DFT results

With rev-vdW-DF2//r2SCAN+rVV10, we obtain for the reaction O(surface) + 2 HF(g) → 2 F(surface) + H2O(g) on initially bare amorphous Al2O3 surface after substitution of 2 F for each of 9.9 O atoms per nm² (1.11 nm² cell) (remark: not checked against measurements; a rebuilt layer, which a real surface needn't reach; one patch of a glass that a learned potential made; the slab may be too thin) a mean differential reaction energy over the range from zero to this coverage of -1.66 eV and a coverage-averaged reaction energy, 7.2 nm⁻² → this coverage of -1.29 eV.

With DFT-r2SCAN, we obtain for a substitutional Pd atom (Pd_Rh) in cubic Rh (Fm-3m) a defect relaxation volume (216-site supercell) of 1.2 Å³, a distance from the point-defect atom to the closest rhodium atom of 2.71 Å and a net atomic charge of the Pd defect atom from Bader analysis of -0.09 e.

Calculations on the aqueous cleavage of the In-O bond of In(OH)2(H2O)-OIn(OH)2(H2O) (a cluster model of In2O3) by water (3 further explicit waters, in pure water, hydrolysis) with PBE0-D3(BJ)/SMD//B3LYP-D4 (remark: this method missed its lab check; the metal has fewer neighbors than in many solids, so may react far more easily than its film; the metal may hold too few waters; ωB97M-V's barriers on metals are below measured ones; forms with a further bridge, which can be much lower, were left out) yield a ΔG‡(25 °C, largest rise from reactants or any earlier minimum) of 34.3 kJ/mol and a log10 k (Eyring, per bond, k in s⁻¹, 25 °C, pure water) of 6.8.

With DFT-PBEsol, we obtain for w-AlN:Sc with Sc at 29.2% of cation sites (stress-free, one quasi-random Al34Sc14N48 cell) a cell length a of 3.245 Å and a lattice constant c of 4.992 Å.